{"formula": "hydroxylated anatase TiO2(001) slab with 4.7 terminally bound OH per nm² of surface", "case": "N atom (bonded to H, N and C) of intact adsorbed benzotriazole, surface concentration Γ = 0.78 nm⁻²", "xc": "r2SCAN+rVV10", "remark": "the real surface's full reconstruction is left out", "N–H bond length [Å]": 1.01, "r(N-N) [Å]": 1.34, "N–C bond length [Å]": 1.35, "height along the surface normal, measured from the adsorbate-free slab's topmost heavy atom [Å]": 1.0}
{"formula": "(2×1)-reconstructed Si0.5Ge0.5(100) with each dimer atom capped by a single Cl", "case": "N atom (bonded to 3 H, and to Si of the surface; donating 2 H bonds to Cl) of intact adsorbed NH3, surface concentration Γ = 0.82 nm⁻²", "xc": "r2SCAN+rVV10", "remark": "one random arrangement of the alloy", "N–H bond length [Å]": 1.02, "N–Si(surf) bond length [Å]": 2.08, "H···Cl length of the shortest donated hydrogen bond [Å]": 2.45, "height along the surface normal, measured from the adsorbate-free slab's topmost heavy atom [Å]": -1.2}
{"formula": "zinc-blende GaP", "sg": "F-43m", "case": "substitutional nitrogen impurity at the phosphorus site neighboring the hydrogen interstitial, +1 charge state, C_3v configuration", "xc": "r²SCAN", "N-H bond distance at the defect in the 64-site cell with one k-point [Å]": 1.025, "total magnetic moment (spin contribution) [μ_B]": 0}